Simulation summary

| crystal | space group | system | method | remark | result |
|---|---|---|---|---|---|
| H interstitial in 3:1:2 (In:Hf:Zn) amorphous In-Hf-Zn oxide | - | structure 1, 145 atoms per cell | DD-PBE0 | a learned potential made the glass; the activation energy is too high, to judge by measurements on In-Ga-Zn oxides | macroscopic migration barrier, highest saddle on the easiest long-range path minus deepest-site energy, q = +1 1.16 eV |
| Si2 Ti1 | Fddd, No. 70 | bismuth atom occupying a titanium lattice site, rich limits from the elemental reference phases or the onset of spontaneous vacancy formation, neglecting secondary compound phases | RPBE on r2SCAN geometries | not checked against measurements | defect formation energy of dissolved Bi, Ti-rich chemical potentials, bulk Bi reference 5.77 eV; defect formation energy of dissolved Bi, Si-rich chemical potentials, bulk Bi reference 4.22 eV |
| 3C-SiC | - | gold atom occupying a silicon lattice site, 3C polytype, charge +1, spin 1, about C1 symmetry, nucleus: C with 3 Si at 1.86 to 1.90 Å and 1 Au at 2.10 Å, 3.46 Å from the atom with the most spin | r2SCAN on HSE06 geometries | the ground state is unsure; in a test radical the isotropic part was over 25% off the all-electron value | ¹³C isotropic hyperfine parameter a_iso 21.7 MHz; b(¹³C) (where A∥ = a + 2b) 12.3 MHz |
| one Zr atom on suspended single-layer 1T-HfSe₂ with a closest-spaced pair of V_Se, one per face | - | - | rev-vdW-DF2 on r2SCAN+rVV10 geometries | not checked against measurements; the empty opening is metastable; assumes that the spin changes freely | E_b for penetration through the sheet, from the landing site 1.13 eV; ΔE‡ for passage through the sheet from the most stable site 1.10 eV |